diamond cubic elemental silicon (Fd-3m), Zn_{Si}–S_{Si} center, charge +1, spin 1/2, about Cs symmetry, nucleus: Si with 4 Si at 2.35 to 2.37 Å, 2.36 Å from the atom with the most spin, mean of 2 alike | HSE06 (remark: probably depends on the cell's size; the isotropic part lacks core polarization) | smallest-magnitude principal value of the ²⁹Si hyperfine tensor -0.72 MHz | ²⁹Si A-tensor principal component of second-largest magnitude -1.68 MHz | ²⁹Si A-tensor eigenvalue of greatest magnitude -17.6 MHz
beta-Si3N4 (P63/m), Tc on Si's site, charge +2, spin 1/2, about Cs symmetry, nucleus: Si with 4 N at 1.71 to 1.78 Å, 3.02 Å from the atom with the most spin, mean of 2 alike | HSE06 (remark: the isotropic part lacks core polarization) | smallest-magnitude principal value of the ²⁹Si hyperfine tensor -14.0 MHz | ²⁹Si A-tensor principal component of second-largest magnitude -14.3 MHz | ²⁹Si A-tensor eigenvalue of greatest magnitude -20.4 MHz
4H-carborundum, Be_{C} center, 4H polytype, charge -1, spin 1/2, on the quasi-cubic site of C, about Cs symmetry, nucleus: Si with 4 C at 1.89 to 1.91 Å, 3.15 Å from the atom with the most spin | HSE06 (remark: the isotropic part lacks core polarization) | smallest-magnitude principal value of the ²⁹Si hyperfine tensor 2.00 MHz | ²⁹Si A-tensor principal component of second-largest magnitude 6.08 MHz | ²⁹Si A-tensor eigenvalue of greatest magnitude 7.27 MHz
ZrSiO4 (I41/amd), Y on Zr's site, charge +1, spin 1, about C1 symmetry, nucleus: Si with 4 O at 1.60 to 1.66 Å, 3.54 Å from the atom with the most spin | HSE06 (remark: the isotropic part lacks core polarization) | smallest-magnitude principal value of the ²⁹Si hyperfine tensor 10.6 MHz | ²⁹Si A-tensor principal component of second-largest magnitude 12.0 MHz | ²⁹Si A-tensor eigenvalue of greatest magnitude 12.4 MHz
zinc blende Si0.5Ge0.5 (F-43m), Ta_{Si} center, an ordered alloy, charge -1, spin 1, about Td symmetry, nucleus: Si with 4 Ge at 2.39 to 2.40 Å, 7.87 Å from the atom with the most spin, mean of 12 alike | HSE06 (remark: the isotropic part lacks core polarization) | smallest-magnitude principal value of the ²⁹Si hyperfine tensor -1.15 MHz | ²⁹Si A-tensor principal component of second-largest magnitude -1.31 MHz | ²⁹Si A-tensor eigenvalue of greatest magnitude -1.41 MHz
HfSiO4 (hafnium orthosilicate) (I41/amd), V_{O}–La_{Hf} center, charge +2, spin 1/2, about C1 symmetry, nucleus: Si with 4 O at 1.61 to 1.65 Å, 2.88 Å from the atom with the most spin | HSE06 (remark: the defect's images may have set the spin's place; the isotropic part lacks core polarization) | smallest-magnitude principal value of the ²⁹Si hyperfine tensor 10.6 MHz | ²⁹Si A-tensor principal component of second-largest magnitude 12.0 MHz | ²⁹Si A-tensor eigenvalue of greatest magnitude 12.4 MHz
monoclinic hafnium dioxide, Si_{Hf}–Ca_{Hf} center, charge -1, spin 1/2, about C1 symmetry, nucleus: Si with 5 O at 1.67 to 1.84 Å, part of the defect, 1.73 Å from the atom with the most spin | HSE06 (remark: this charge is never the stable one; the isotropic part lacks core polarization) | smallest-magnitude principal value of the ²⁹Si hyperfine tensor 19.1 MHz | ²⁹Si A-tensor principal component of second-largest magnitude 20.2 MHz | ²⁹Si A-tensor eigenvalue of greatest magnitude 20.8 MHz